Computed values

With DFT (r2SCAN), we obtain for monoclinic SnHfSi₂O₈ (space group No. 10) a mean distance between the hafnium site and the 6 closest atoms of 2.049 Å.